First-principles data

CaMgAgIn (#216) by DFT (r2SCAN) => 450 nm reflectance 56 %, 550 nm reflectance 71 %, 633 nm reflectance 70 %, 650 nm reflectance 69 %
YIrAl2 (#63) by DFT (r2SCAN) => 450 nm reflectance 44 %, 550 nm reflectance 53 %, 633 nm reflectance 56 %, 650 nm reflectance 56 %
Sr2Pd4SnGe3 (#115) by DFT (r2SCAN) => 450 nm reflectance 47 %, 550 nm reflectance 67 %, 633 nm reflectance 70 %, 650 nm reflectance 71 %
TaVRu (P4/nmm) by DFT (r2SCAN) => 450 nm reflectance 58 %, 550 nm reflectance 59 %, 633 nm reflectance 58 %, 650 nm reflectance 58 %
Hf2ZnSi2 (#12) by DFT (r2SCAN) => 450 nm reflectance 49 %, 550 nm reflectance 51 %, 633 nm reflectance 52 %, 650 nm reflectance 52 %
MgCu5Zn4 (P4/mmm) by DFT (r2SCAN) => 450 nm reflectance 51 %, 550 nm reflectance 49 %, 633 nm reflectance 92 %, 650 nm reflectance 93 %
Y2MgZrO (#123) by DFT (r2SCAN) => 450 nm reflectance 53 %, 550 nm reflectance 52 %, 633 nm reflectance 48 %, 650 nm reflectance 49 %
LaScGaAl (F-43m) by DFT (r2SCAN) => 450 nm reflectance 61 %, 550 nm reflectance 60 %, 633 nm reflectance 60 %, 650 nm reflectance 60 %
Pu2Br4F (#166) by r2SCAN+U => 450 nm reflectance 16 %, 550 nm reflectance 14 %, 633 nm reflectance 13 %, 650 nm reflectance 13 %
TiVCAs (#186) by DFT (r2SCAN) => 450 nm reflectance 43 %, 550 nm reflectance 49 %, 633 nm reflectance 55 %, 650 nm reflectance 55 %
A15 Cr3Ir by DFT (r2SCAN) => 450 nm reflectance 59 %, 550 nm reflectance 61 %, 633 nm reflectance 59 %, 650 nm reflectance 60 %
Nb2WMn (#123) by DFT (r2SCAN) => 450 nm reflectance 57 %, 550 nm reflectance 59 %, 633 nm reflectance 62 %, 650 nm reflectance 62 %
Pd2Cu4Au3 (#12) by DFT (r2SCAN) => 450 nm reflectance 53 %, 550 nm reflectance 60 %, 633 nm reflectance 63 %, 650 nm reflectance 63 %
CrMn2CoN (#123) by DFT (r2SCAN) => 450 nm reflectance 44 %, 550 nm reflectance 52 %, 633 nm reflectance 48 %, 650 nm reflectance 48 %
YMgIn (#189) by DFT (r2SCAN) => 450 nm reflectance 54 %, 550 nm reflectance 61 %, 633 nm reflectance 60 %, 650 nm reflectance 62 %
Ta2MoCo (#123) by DFT (r2SCAN) => 450 nm reflectance 59 %, 550 nm reflectance 56 %, 633 nm reflectance 57 %, 650 nm reflectance 57 %
skutterudite SrRu4Sb12 by DFT (r2SCAN) => 450 nm reflectance 55 %, 550 nm reflectance 51 %, 633 nm reflectance 49 %, 650 nm reflectance 48 %
Sc2ZrRh4Zn (R-3m) by DFT (r2SCAN) => 450 nm reflectance 39 %, 550 nm reflectance 39 %, 633 nm reflectance 49 %, 650 nm reflectance 50 %
DyGa2 (#191) by DFT (r2SCAN) => 450 nm reflectance 43 %, 550 nm reflectance 45 %, 633 nm reflectance 50 %, 650 nm reflectance 52 %
Sr2Ag2Zn3 (C2/m) by DFT (r2SCAN) => 450 nm reflectance 64 %, 550 nm reflectance 67 %, 633 nm reflectance 71 %, 650 nm reflectance 72 %
Sc4Rh3Ag (#123) by DFT (r2SCAN) => 450 nm reflectance 30 %, 550 nm reflectance 43 %, 633 nm reflectance 57 %, 650 nm reflectance 59 %
LaScPd6 (#123) by DFT (r2SCAN) => 450 nm reflectance 58 %, 550 nm reflectance 54 %, 633 nm reflectance 50 %, 650 nm reflectance 49 %
Y2Cu3Ga6 (#189) by DFT (r2SCAN) => 450 nm reflectance 53 %, 550 nm reflectance 52 %, 633 nm reflectance 53 %, 650 nm reflectance 54 %
CaNiPdAl5 (Imm2) by DFT (r2SCAN) => 450 nm reflectance 57 %, 550 nm reflectance 53 %, 633 nm reflectance 54 %, 650 nm reflectance 55 %
Sc2InSe4 (#63) by DFT (r2SCAN) => 450 nm reflectance 39 %, 550 nm reflectance 34 %, 633 nm reflectance 32 %, 650 nm reflectance 31 %
Y2HfZrAs4 (#10) by DFT (r2SCAN) => 450 nm reflectance 38 %, 550 nm reflectance 34 %, 633 nm reflectance 32 %, 650 nm reflectance 32 %
Ca6AuZn5 (#65) by DFT (r2SCAN) => 450 nm reflectance 50 %, 550 nm reflectance 49 %, 633 nm reflectance 59 %, 650 nm reflectance 65 %
InPo (R3m) by r2SCAN+rVV10 => 450 nm reflectance 48 %, 550 nm reflectance 42 %, 633 nm reflectance 38 %, 650 nm reflectance 37 %
Ca3Ag3In8 (#71) by DFT (r2SCAN) => 450 nm reflectance 66 %, 550 nm reflectance 64 %, 633 nm reflectance 63 %, 650 nm reflectance 64 %
YRhZn (P-62m) by DFT (r2SCAN) => 450 nm reflectance 58 %, 550 nm reflectance 56 %, 633 nm reflectance 54 %, 650 nm reflectance 55 %
Cu2ZnAl (#25) by DFT (r2SCAN) => 450 nm reflectance 63 %, 550 nm reflectance 55 %, 633 nm reflectance 42 %, 650 nm reflectance 41 %
Ag5Zn4In (#123) by DFT (r2SCAN) => 450 nm reflectance 74 %, 550 nm reflectance 71 %, 633 nm reflectance 73 %, 650 nm reflectance 73 %